First-principles data

compound & theory & remark & energy barrier for migration along [001] of the pair formed by Cr on an Au site and an Au vacancy [eV] \\
\hline
GB diffusion of Cr in the Σ5 (310)[001] symmetric tilt GB of fcc Au & r²SCAN & this method missed its lab check; may depend on the cell's width & 0.64 \\